Calculated properties

compound; symmetry; method; calculated energy gap [eV]
TiNb₃Fe₈; R3m; r2SCAN; 0.00
Y₄Co₃Zn; Pmm2; r2SCAN; 0.00
ZnGa₂SiAs₄; I-42m; HSE06; 1.69
Ag₂VF₆; P2₁/c; r2SCAN+U; 1.35